First-principles data

Formula, Symmetry, Case, Method, Remark, Result
decomposition of surface-bound SiCH₃ to surface-bound CH₃ and silicon adatom on Pt(111), -, -, harmonic transition-state theory on optB88-vdW//rev-vdW-DF2, the same calculation in rev-vdW-DF2 missed its lab check on barriers, "log10 of the forward rate constant in s⁻¹ (200 °C) -4.3; log10 of the forward rate constant in s⁻¹ (300 °C) -1.4; log10 of the forward rate constant in s⁻¹ (400 °C) 0.7; log10 of the backward rate constant in s⁻¹ (300 °C, per site at unit coverages) 4.0"
gas-phase ligand exchange Ni(tmeda)Cl2 + Al(CH3)3 → Ni(tmeda)(CH3)Cl + Al(CH3)2Cl, -, tmeda: tetramethylethylenediamine, collision-limit rate theory on ωB97M-V//ωB97X-D3(BJ), "not checked against measurements; no saddle was found, and the real rate may be far lower; a ground state's spin is unsure", "log10 of an upper bound on the reaction probability per collision (100 °C, high-pressure limit) -3.1; log10 of an upper bound on the reaction probability per collision (200 °C, high-pressure limit) -2.3; log10 of an upper bound on the reaction probability per collision (300 °C, high-pressure limit) -1.8; log10 of an upper bound on the reaction probability per collision (400 °C, high-pressure limit) -1.4"
(110) facet of NiF₂, -, "reaction NiH* + F* + H2(g) → NiH2* + HF(g) at a top Ni atom (originally bonded to 5 F), 1.20 nm² cell", ωB97M-V//r²SCAN+rVV10, not checked against measurements, reaction energy of the ligand's uptake 1.34 eV
rearranged configuration of clean monoclinic ZrO₂(001) after HF adsorption at 2.8 molecules/nm², -, 1.07 nm² cell, r²SCAN+rVV10, "a rebuilt layer, which a real surface needn't reach; from a provisional projection", mean ICOHP of the intact back bonds to O before the modification (surface Zr bonded to 1 F of the added atoms) -4.70 eV; mean ICOHP of the intact back bonds to O after the modification (surface Zr bonded to 1 F of the added atoms) -4.19 eV
fluorine-on-oxygen substitutional defect in amorphous indium-gallium-zinc oxide (In:Ga:Zn molar ratio of 3:1:1), -, "at an O site originally bonded to In at 2.03 Å, In at 2.06 Å, In at 2.09 Å", DD-PBE0, a learned potential made the glass; not checked against measurements; one site in one model, "Fermi level, counted upwards from the conduction band minimum, at which the ion takes two electrons and parts into a neutral O vacancy and a distant ion (charge +1) 0.39 eV"
corundum (aluminium oxide), -, "La-Cu pair (La_Al–Cuᵢ), charge +3, spin 1, about C1 symmetry, nucleus: O with 1 Cu at 1.92 Å and 4 Al at 1.93 to 2.14 Å, 1.92 Å from the atom with the most spin", PBEsol on HSE06 geometries, "the sign means little, as η is near 1", quadrupole coupling eQVzz/h of ¹⁷O -3.29 MHz
zinc-blende InP, F-43m, "P on In's site, net spin 0 μB at charge +2 and 1 μB at charge +1", DD-r²SCAN, "such barriers missed their lab check, and real ones can be far lower", Marcus capture barrier (electron capture at charge +2) 0.01 eV; classical capture barrier from the configuration-coordinate curves (hole capture at charge +1) 0.08 eV; Marcus capture barrier (hole capture at charge +1) 0.16 eV
monoclinic hafnium dioxide, "P2₁/c, #14", "F-La pair (F_O–La_Hf), charge -1, spin 1/2, on the O site with 3 Hf at a mean 2.08 Å, about C1 symmetry, nucleus: Hf with 7 O at 2.05 to 2.23 Å, 3.36 Å from the atom with the most spin", r²SCAN on HSE06 geometries, this charge is never the stable one, net spin on the atom (in its Voronoi cell) 0.033 electrons
a-In₂O₃, -, "H atom (neighbours In at 1.87 Å (which has 5 O); nearest O at 2.53 and 2.64 Å) at an O vacancy with one H 2.6 Å away (charge -1; as H on metal; the missing O was bonded to 4 In; the metals nearest to the vacant site are In at 1.8 Å, In at 2.1 Å, In at 2.3 Å, In at 3.0 Å and In at 3.9 Å)", LAK on r²SCAN geometries, "such values missed their lab check, which had only other elements; a learned potential made the glass; it may ionize in a larger cell; metals trap two of the electrons, and in HSE06 such forms are almost never as stable as charge +1", quadrupole coupling C_Q of ²H 0.040 MHz; field-gradient asymmetry η 0.20
transition state of the gas-phase ligand exchange Ru(C2H5)Cp(CO)2 + SiH(CH3)3 → RuHCp(CO)2 + Si(CH2CH3)(CH3)3, -, singlet path, ωB97X-D3(BJ), -, Ru-C distance (breaking bond) 2.22 Å; Ru-C Mayer bond order (breaking bond) 0.44; Si-H distance (breaking bond) 2.49 Å; Si-H Mayer bond order (breaking bond) 0.07; Ru-H distance (forming bond) 1.54 Å; Ru-H Mayer bond order (forming bond) 0.86
β-gallia, -, "Re incorporated on the Ga sublattice, charge +1, spin 3/2, on the Ga site with 6 O at a mean 2.00 Å, about Cs symmetry", r²SCAN on HSE06 geometries, -, net spin on all the Ga atoms 0.09 electrons; net spin on all the O atoms 0.66 electrons; net spin on all the Re atoms 2.26 electrons
Si, Fd-3m, "Ta on Si's site at the perfect 60° dislocation, Burgers vector 1/2⟨110⟩, line along ⟨110⟩, glide plane (111), core structure: glide set, with a 5/7 ring and its core atoms paired along the line, one defect per 15.4 Å of line", r²SCAN, this method missed its lab check, "binding energy to the dislocation (positive if they attract, Fermi level 0.21 eV above the valence band) 1.94 eV; binding energy to the dislocation (positive if they attract, Fermi level 0.34 eV above the valence band) 1.81 eV"
IrSi, Pnma, "free-standing 3.14 nm thick (001) film, 40 atomic layers, both faces Si-terminated and cut 0.89 Å above the next Ir layer, 300 K, current along [100]", r²SCAN, not checked against measurements, ballistic conductance per width 5.67 G₀/nm; ballistic conductance per cross-sectional area 0.140 ×10¹⁵ S/m²; ratio to the bulk's ballistic conductance per area 0.744; ratio to the bulk's conductivity (at the same constant relaxation time) 0.462
ZB gallium(III) arsenide, -, "N-vacancy pair (N_As–v_As), net spin 0 μB at charge +3 and 1 μB at charge +2", HSE06 + one-dimensional multiphonon theory, "one charge is never the lowest (negative U); depends on where the coupling is taken; such values missed their lab check badly, and real capture can be far faster", direct multiphonon capture cross-section at 300 K (hole capture at charge +2) 5.2e-18 cm²; direct multiphonon capture cross-section at 150 K (hole capture at charge +2) 1.2e-18 cm²; direct multiphonon capture cross-section at 450 K (hole capture at charge +2) 8.5e-18 cm²; direct multiphonon capture coefficient at 300 K (hole capture at charge +2) 7.9e-11 cm³/s; activation energy of the capture cross-section near 300 K (hole capture at charge +2) 0.04 eV
Pd at the fcc Cu Σ7 (321)[1̄11] symmetric tilt GB, -, "substituting for Cu 0.5 Å from the boundary plane, one solute atom per 0.96 nm²", r²SCAN, this method missed its lab check, segregation energy from a substitutional site in bulk Cu (negative if bound) -0.15 eV
clean (111) surface of iridium, -, "band of the symmetric Ru-C stretch of CH bonded to two C and Ru (one mode per cell) at the reacting site after the step RuCp2 → Ru(C5H5)* + C5H5*, 1.0 nm² cell", rev-vdW-DF2, the product may have lower forms, mean length of the stretching bonds 2.242 Å
"Au(111) surface carrying 10.3 adsorbed fluorine atoms per nm², with no termination before adsorption", -, "reaction 1/2 F2(g) → F(surface), 0.87 nm² cell", rev-vdW-DF2//r²SCAN+rVV10, "r2SCAN+rVV10 missed its lab check; a rebuilt layer, which a real surface needn't reach", mean reaction energy (from zero up to this coverage) -1.60 eV; mean reaction energy (from 6.9 per nm² up to this coverage) -1.50 eV
gaseous SnH2(NCMe), -, name: (acetonitrile)dihydridotin, binary-encounter-Bethe (BEB) theory on G0W0 levels//ωB97X-D3(BJ), not checked against measurements, electron energy at the peak of the ionization cross section 60 eV
the reaction CO2* → CO* + O* on Ni/Si-terminated NiSi(111) precovered with 8.6 CO per nm², -, 1.16 nm² cell, harmonic transition-state theory on rev-vdW-DF2, "this method missed its lab check on clean surfaces' barriers; the layer rearranges into a higher form than its reference, and a lower one may exist; the surface itself rearranges", "log10 of the backward rate constant in s⁻¹ (300 °C, per site at unit coverages) 6.0"
a-Ta₂O₅ (4.7 OH/nm²), -, "O atom (in C6H15O3Ti; bonded to H and Ti; accepting an H bond from O, donating an H bond to O) of the adsorbed product of the step O-Ti(OiPr)3* + H2O → O-Ti(OH)(OiPr)2* + iPrOH (earlier: Ti(OiPr)4 binds at O-H and loses OiPr as iPrOH), coverage 0.79 per nm²", r²SCAN+rVV10, "one small patch, and a learned potential made the glass; the surface is metastable, as it has a lower form; the product may have lower forms", bond length O-H 0.98 Å; bond length O-Ti 1.83 Å; hydrogen-bond length from H to its acceptor (accepted from O) 1.88 Å; hydrogen-bond length from H to its acceptor (donated to O) 1.77 Å; height above the adsorbate-free surface's top heavy atom -0.6 Å
excess helium atom in a-Ta₃₆Si₁₄N₅₀, -, "mean over cells, most stable site half filled in equilibrium with ideal He gas", RPBE on rescaled r²SCAN geometries, "not checked against measurements; a cell of the glass isn't fully settled; the glass itself settled at a site, which makes this unsure; a most stable site has a host atom moved to another place, and a lower one may have been missed; a learned potential made the glass", log10 of the gas pressure in bar (25 °C) 20.7; log10 of the gas pressure in bar (100 °C) 17.7; log10 of the gas pressure in bar (400 °C) 12.4
rutile germanium oxide, "P4₂/mnm, #136", "H interstitial defect, charge +1, no free-carrier scattering, 1e20 defects/cm³, averaged over directions", r²SCAN + T-matrix and Boltzmann transport, this method missed its lab check on dopants that give free carriers; the defect's scattering is probably a little low, "lattice thermal conductivity at 300 K (with only the defect's force-constant change, as if it had no mass) 49.1 W/(m K)"
the reaction Ru(dmpd)2* + H* → Ru(dmpd)* + Hdmpd* on Ru(10-11), -, "Hdmpd: 2,4-dimethyl-1,3-pentadiene, dmpd: 2,4-dimethylpentadienyl", rev-vdW-DF2, this method puts whole depositions too far uphill, reaction energy (each species adsorbed separately) -3.29 eV
alpha-quartz silicon dioxide, "P3₂21, #154", "Zr-Zr pair (Zr_Si–Zr_Si), net spin 0 μB at charge 0 and 1 μB at charge -1, in a metastable form at charge 0", DD-r²SCAN, the same atoms are lower as another defect; the pair isn't bound at some charges, mass-weighted displacement ΔQ between the charge states (0/-1) 4.93 amu^½ Å; largest displacement of an atom between the charge states (0/-1) 0.54 Å